DFT-LDA run on inverse Heusler Cr2CoAl (remark: doubtful) finished: mean density of states in a window of roughly ±0.2 eV centred on EF = 0.871 states/eV per atom, average band velocity magnitude at EF = 1.621 10⁵ m/s
PBE+D4 run on cubic diamond (carbon), -1.5% biaxial strain in the (111) plane finished: E(ε) − E(0) = 10.38 meV atom⁻¹, ⟨σ∥⟩ (tension positive) = -20.26 GPa
PET-OMat-S (machine-learned potential) run on PbCrO3 in Pm-3m (remark: not the ground state) finished: cell volume per atom = 11.9 Å^3/atom
PET-OMat-S (machine-learned potential) run on B3AsSb2 in I-4m2, no. 119 finished: cell volume per atom = 16.9 Å^3/atom
BLYP run on HfWO4 in P4/mmm, no. 123 finished: lowest Γ-point phonon frequency excluding acoustic modes (imaginary reported as negative) = -124.9 cm^-1
PET-MAD-S 1.6 (machine-learned potential) run on NaLiNb2O6 in R3, no. 146, +2.4% biaxial strain in the (0001) plane finished: E(ε) − E(0) = 7.958 meV atom⁻¹, ⟨σ∥⟩ (tension positive) = 4.427 GPa
DFT (PBEsol) run on Y2Ti2O3S3 in P-4m2, no. 115, at 5 GPa finished: cell volume per atom = 15.8 Å^3/atom
r2SCAN meta-GGA run on Au3In2Ag in C2/m, at 4 GPa finished: maximum distance from Au to its first-shell neighbors = 3.526 Å, relative volume change = -5.029 %